Computed values

formula	symmetry	functional	mean Bader charge (Y) [e]	mean Bader charge (Ir) [e]	mean Bader charge (Al) [e]	mean Bader charge (Sn) [e]	mean Bader charge (Ge) [e]
hexagonal SnAl3IrY3Ge	P-6	r²SCAN	1.60	-4.23	1.26	-2.15	-2.20